Computed values

K$_4$CrAgAs$_3$ [P2$_1$/m] was studied in r2SCAN, where its formation energy equals -0.47 eV per atom.
Within r2SCAN+rVV10, FeGaReO$_6$ [P-42$_1$m] is found to have a net magnetic moment of 0.00 μB per atom.
KGdPd$_4$ [F-43m] was studied in r2SCAN, where its volume equals 19.1 Å³ per atom.
Within r2SCAN, BaSr$_2$Ti$_2$N$_5$ [I4/mmm] is found to have a volume of 16.2 Å³ per atom.